Simulation summary

ωB97X-D3(BJ) predicts that gaseous WO(OH)Cl2I has a dipole moment μ of 2.55 D.
RPBE on rescaled rev-vdW-DF2 geometries predicts that Ti substituting for one Nb atom at a depth of 1.2 Å in Si-terminated NbSi₂(101̄2) (remark: the same calculation in rev-vdW-DF2 missed its lab check on pure metals) has a substitution energy E_sub (Ti on the Nb site, elemental solid reference states) of -0.05 eV and an E_seg (vs. equivalent site 4.1 Å deep, negative when this site is preferred) of -0.17 eV.
r2SCAN+rVV10 gives multilayer MoSe₂ with 4 layers in AbA/BcB/CaC/BcB registry (sites lettered from the bottom, anions in capitals) (remark: not checked against measurements) a fraction of the CBM state localized on layer 1 from the bottom of 25 %, a fraction of the CBM state localized on layer 2 from the bottom of 40 %, a fraction of the CBM state localized on layer 3 from the bottom of 25 % and a fraction of the CBM state localized on layer 4 from the bottom of 11 %.
PBEsol (partly with r2SCAN force constants) + T-matrix and Boltzmann transport predicts that the point defect Si_As in cubic BAs (charge -1, no free-carrier scattering, 1e20 defects/cm³) (remark: the same calculation in r2SCAN missed its lab check on dopants that give free carriers) has a lattice contribution to the thermal conductivity at 200 K of 345 W/(m·K), a lattice contribution to the thermal conductivity at 400 K of 206 W/(m·K) and a lattice contribution to the thermal conductivity at 600 K of 155 W/(m·K).
B3LYP-D4/C-PCM gives the second saddle point on the path by which F⁻ cleaves the Si–O bond of the SiO₂ model compound Si(OH)F₂-OSiH₃ in water (1 further explicit water, etchant at 1 mol/L, associative path; at this point: Si-O breaks and H transfer) an interatomic distance r(Si-O) for the bond to the departing group of 2.585 Å and a magnitude of the imaginary frequency ν‡ of 181 1/cm.
scalar-relativistic ωB97M-V gives a free pair of neutral lithium and indium atoms (lowest electronic state found, classical scattering by the repulsive part of the potential, by centre-of-mass energy) (remark: not checked against measurements) a σMT(E = 100 eV) of 2.17 Å², a σMT(E = 300 eV) of 1.12 Å², a σMT(E = 1000 eV) of 0.472 Å² and a σMT(E = 3000 eV) of 0.189 Å².
HSE06 predicts that Ga adatom on free-standing monolayer GaTe (remark: not checked against measurements) has a binding energy of the free neutral atom to the sheet (positive if bound) of 0.83 eV.
harmonic transition-state theory on RPBE//rev-vdW-DF2 gives the reaction AlH₃* + ScI₃* → AlH₃I* + ScI₂* on the Al/Sc-terminated Al₃Sc(111) surface (remark: the barrier may be too low, as DFT didn't follow the whole path) a log10 of the site-normalized forward rate constant in s⁻¹ at unit coverages, 200 °C of -1.8, a log10 of the site-normalized forward rate constant in s⁻¹ at unit coverages, 300 °C of 0.6 and a log10 of the site-normalized forward rate constant in s⁻¹ at unit coverages, 400 °C of 2.3.
RPBE on r2SCAN geometries predicts that bismuth on a tungsten site at a coherent twin boundary (CTB) on (112) in cubic W in Im3̄m (remark: not checked against measurements) has a segregation energy at the site closest to the fault plane (negative = bound) of -0.427 eV and a segregation energy at the lowest-energy site near the fault (negative = bound) of -0.596 eV.
r2SCAN predicts that vanadium replacing Hf in baddeleyite-type HfO₂ (net spin 1 μB at charge +2 and 0 μB at charge +1) (remark: the same atoms are lower as another defect; one charge would lose its carrier to a band; the host also self-traps holes; from an extrapolated curve; such barriers missed their lab check, and real ones can be far lower) has a classical thermal barrier for hole capture from the 1D configuration-coordinate model, starting charge state +1 of 0.40 eV and a Marcus barrier for hole capture in charge state +1 of 0.40 eV.
RPBE//r2SCAN+rVV10 gives the reaction Ge-H* + InMe3 → Ge-InMe2* + CH4 (ligand exchange on a hydrogen-ended surface) on H-passivated Ge(100)-(2×1), each dimer atom bonded to one H (1.28 nm² cell) (remark: not checked against measurements) an adsorption energy before reaction, E(adsorbed) − E(separated) of 0.36 eV, a reaction energy after desorption of the gaseous product, relative to the separated reactants of -0.97 eV, an E_rxn with the gaseous product still adsorbed, relative to the separated reactants of -0.93 eV and a desorption energy E_des (gaseous product) of -0.04 eV.
dielectric-dependent range-separated hybrid r2SCAN predicts that Ga_B–V_N complex in free-standing monolayer h-BN (remark: the conduction band edge is a weakly bound state; such values missed their lab check) has a donor level (+1/0) below Ec of 4.79 eV and an acceptor level (0/-1) below Ec of 1.99 eV.
r2SCAN predicts that F on O's site in amorphous In-Ga-Zn oxide (In:Ga:Zn = 10:1:1) (at an O site originally bonded to In at 2.01 Å, In at 2.12 Å, In at 2.14 Å, Fermi level at the conduction band minimum, against ½F2 and ½O2) (remark: a learned potential made the glass; not checked against measurements; one site in one model) has an E_f (q = +1) of -1.64 eV.
HSE06 on r2SCAN geometries predicts that a Ga atom (bonded to 4 O; 3.71 Å from the defect) at interstitial H (charge +1; as a hydroxyl; nearest metals Zn at 2.2 Å, Ga at 2.3 Å, In at 2.4 Å, In at 2.6 Å and Zn at 2.7 Å) in amorphous InGaZnO4 (remark: such values missed their lab check; a learned potential made the glass) has a ⁷¹Ga quadrupolar coupling constant C_Q of 19.7 MHz.
transition-state theory on optB88-vdW//r2SCAN+rVV10 gives the reaction Ru(EtCp)(dmpd) → Ru(dmpd)* + EtCp* (Ru(EtCp)(dmpd) = (2,4-dimethylpentadienyl)(ethylcyclopentadienyl)ruthenium) at a full inhibitor layer of ethanol (bound by EtOH → C2H5O* + ½ H2; 6.7 per nm²), less one molecule per cell, on bare TiN(100) (1.78 nm² cell, gas at 10 Pa) (remark: not checked against measurements; a surface atom is drawn up, over an unknown barrier; from a constrained structure, not a true saddle; its electronic state is in doubt; with estimated vibrations) an Arrhenius Ea of the reaction from the adsorbed state at 250 °C of 4.29 eV, a log10 of the first-order rate constant for reaction of the adsorbed species, in s⁻¹, at 250 °C of -27.4 and a log10 of the reactive sticking probability at 250 °C of -38.6.
a collision-limit estimate on r2SCAN-D4//PBE0-D3(BJ) gives the gas-phase reaction Fe(PF3)4 → Fe(PF3)3 + PF3 (remark: not checked against measurements) an upper bound on log10(k∞/s⁻¹) at 200 °C of 0.9, an upper bound on log10(k∞/s⁻¹) at 300 °C of 4.1 and an upper bound on log10(k∞/s⁻¹) at 400 °C of 6.3.